NaInGeS4 [I-4] was studied in TASK, where its CBM effective mass equals 0.82 mₑ.
Ca4SbBr5 [C2/m] (+3% uniaxial strain along [010]) was studied in PBEsol+D3(BJ), where its CBM effective mass equals 0.52 mₑ.
Sc2GeO5 [C2/c] (+2% uniaxial strain along [010], other dimensions held) was studied in AM05, where its CBM effective mass equals 1.01 mₑ.
Within r²SCAN, indium monoxide [#92] is found to have a CBM effective mass of 0.62 mₑ.
SnI3F [#62] (P = 4.5 GPa) was studied in r2SCAN+D3(BJ), where its CBM effective mass equals 0.33 mₑ.
MgCdZn2O4 [#160] (under biaxial strain of +1% in the (11-20) plane) was studied in GGA-PBEsol, where its CBM effective mass equals 0.12 mₑ.
Within r²SCAN, ZnAl2SnO6 [#146] (R3-type order, 77% pairs of dissimilar atoms) is found to have a CBM effective mass of 0.34 mₑ.
Within r²SCAN, BeCN2 [#122] (under biaxial strain of +1.5% in the (001) plane) is found to have a CBM effective mass of 0.90 mₑ.